Calculated properties

At the vdW-DF3-opt2 level, InNiSb in F-43m, #216 shows an average DOS within approximately ±0.2 eV of the Fermi level of 0.386 states/eV per atom, an average electron speed at the Fermi level of 7.397 10⁵ m/s, a shear modulus (VRH average) of 33.26 GPa, an E_VRH of 88.48 GPa, an elastic tensor component C11 of 143.4 GPa and an elastic tensor component C12 of 58.51 GPa.